Computed values

formula  space group  case  functional  density of states N(E) averaged over approximately EF ± 0.2 eV [states/eV per atom]
AuTlGe  P6_3mc, hexagonal  -  r2SCAN  0.413
CoNi2Al3  P4/mmm  +6.75% shear strain between [100] and [001]  r²SCAN+rVV10  0.436
Mo4IrPt2Ag  Pmm2, orthorhombic  -  r2SCAN  0.621
Pt3Pd5  Cmm2  -1% biaxial strain in the (001) plane  PBE  1.890